Computed values

Task: estimate the r²SCAN+rVV10 result for the band of the antisymmetric C-H stretch of CH3 bonded to Si (4 modes per cell) at the reacting site after the step O-H* + SiMe3(NC4H8) → O-SiMe2(NC4H8)* + CH4 on α-cristobalite SiO2(101) surface with 4.9 single silanol groups per nm² (1.6 nm² cell) (remark: such values missed their lab check in r2SCAN+rVV10; the product may have lower forms).
Answer: harmonic band position averaged over modes with intensities as weights 3103 1/cm, Morse-corrected vibrational frequency 2976 1/cm and harmonic frequency ω of the deuterated analog (D for H) 2295 1/cm